First-principles data

Formula; Symmetry; Case; Theory; Remark; Result
rhombohedral BaTiO3; R3m; N on O's site; r²SCAN with HSE06 band edges; "the host's gap is unsure; this method missed its lab check"; "trap level Et − Ev (4+/3+) 1.08 eV; trap depth Ec − Et (4+/3+) 2.88 eV; trap level Et − Ev (3+/1+) 1.49 eV; trap depth Ec − Et (3+/1+) 2.47 eV"
β-Ga2O3; C2/m; lithium interstitial adjacent to lithium incorporated on the gallium sublattice (Li_i–Li_Ga), charge 0, spin 1/2, on the Ga site with 4 O at a mean 1.84 Å, about C1 symmetry, nucleus: Ga with 4 O at 1.82 to 1.87 Å, 3.26 Å from the atom with the most spin; HSE06; "a lower, rearranged state exists; the isotropic part lacks core polarization"; "smallest-magnitude principal value of the ⁶⁹Ga hyperfine tensor -15.6 MHz; gallium-69 hyperfine parameter along the principal axis of second-strongest coupling -16.9 MHz; principal value of A(⁶⁹Ga) with the greatest magnitude -17.2 MHz"
InP; F-43m; Cd_In at the In core of the 90° Shockley partial dislocation, Burgers vector 1/6⟨112⟩, line along ⟨110⟩, glide plane (111), core structure: glide set, with the double-period reconstruction, one defect per 16.7 Å of line; r²SCAN; "not checked against measurements; includes the potential of a charged line, which depends on the cell"; core-site defect level (+1/-1) above bulk Ev 0.92 eV
Ta; Im-3m; P migration by the interstitial mechanism, at the highest saddle for diffusion in three dimensions, P next to 8 Ta; r²SCAN; -; "lower P vibrational frequency ħω normal to the jump path in a rigid host lattice 58 meV; higher vibrational energy ħω of P perpendicular to the migration path (host atoms fixed) 58 meV"
single W adatom on a bilayer of Cu adopting the in-plane lattice of W(110); -; -; r²SCAN+rVV10; "this method missed its lab check on metal adatoms; the adatom is metastable, as it's lower once it enters or rearranges the surface; the adatom is partly embedded, or the surface buckles under it; functionals disagree on its spin; the added element's arrangement is assumed"; atomic adsorption energy with respect to the isolated atom (negative means binding) -5.123 eV
ZnO; P63mc; wurtzite structure, under a constant hydrostatic pressure of 4 GPa, in tension along [2-1-10], other stresses relaxed, stress and strain counted from the hydrostatic state; r²SCAN; -; "lateral strain ε_lat normal to the plane containing the load axis and [0001] at 1% longitudinal tensile strain -0.5 %; lateral strain ε_lat normal to the plane containing the load axis and [0001] at 2.5% longitudinal tensile strain -1.3 %; lateral strain ε_lat normal to the plane containing the load axis and [0001] at 5% longitudinal tensile strain -2.6 %; lateral strain ε_lat normal to the plane containing the load axis and [0001] at 7.5% longitudinal tensile strain -4.1 %; lateral strain ε_lat normal to the plane containing the load axis and [0001] at 10% longitudinal tensile strain -5.6 %; lateral strain ε_lat normal to the plane containing the load axis and [0001] at 12.5% longitudinal tensile strain -7.2 %"
Co; P63/mmc; mode I cleavage on (10-11), cut between atomic planes 1.56 Å apart; PBEsol; -; "largest magnetic moment on any atom after rigid separation by 0.15 Å 1.68 μ_B; largest magnetic moment on any atom after rigid separation by 0.3 Å 1.72 μ_B; largest magnetic moment on any atom after rigid separation by 0.45 Å 1.76 μ_B; largest magnetic moment on any atom after rigid separation by 0.56 Å 1.78 μ_B; largest magnetic moment on any atom after rigid separation by 0.6 Å 1.79 μ_B; largest magnetic moment on any atom after rigid separation by 0.8 Å 1.81 μ_B"
anatase TiO2 (I41/amd) with Sb/(Sb+Ti) = 6.25% (1.8×10²¹ cm⁻³); -; periodic array of neutral dopants, at the undoped r2SCAN lattice, no spin-orbit coupling; TASK on r²SCAN geometries; not checked against measurements; "rigid-band Fermi level above the CBM of the pristine host at the same electron density 0.431 eV; Fermi-level DOS of the undoped crystal in the rigid-band approximation (RBA) at the same electron density n 8.7e+21 per eV per cm³"
Hf at the coincidence-site interface formed by Ru(0001) and low (α) quartz SiO2(0001) with O termination; -; one solute atom per 0.82 nm², matched at 13:4 surface cells, rotated by 13.9°, SiO2 strained by -0.9% and -0.9%; r²SCAN; "not checked against measurements; an idealized interface, with no sites tried inside the SiO2; the fracture surfaces are metastable; the bare oxygen-rich face may have a lower form"; free-surface segregation energy of a solute from a substitutional site in bulk Ru to the Ru fracture surface (negative if bound) -1.15 eV
N on O's site with added H near the interface of amorphous Al2O3 on β-Ga2O3(-201); -; 1.1 Å into the β-Ga2O3 from interface 1; HSE06; "one site in one model; the passivant doesn't stay bonded at the defect; includes a wider rearrangement of the stack; not checked against measurements"; binding energy (positive if bound) relative to interstitial H 4.3 Å into the β-Ga2O3 (Fermi level at the VBM of β-Ga2O3) 0.62 eV
As2Se3 in the amorphous state; -; reaction As-As + HCl → As-Cl + H-As of one molecule with one As-As bond, lowest found in a search over such bonds; r²SCAN on r²SCAN+rVV10 geometries; "the same calculation in r2SCAN+rVV10 missed its lab check on reaction energies; a learned potential made the glass"; energy of reaction from the separated gas molecule and glass, negative when energetically favored 0.19 eV
zinc-blende GaAs; -; hydrogen interstitial adjacent to an arsenic monovacancy (H_i–V_As), net spin 0 μB at charge +2 and 1 μB at charge +1, in a metastable form at charge +1; DD-r²SCAN; "one charge is never the lowest (negative U); such barriers missed their lab check, and real ones can be far lower"; Marcus barrier for hole capture in charge state +1 0.03 eV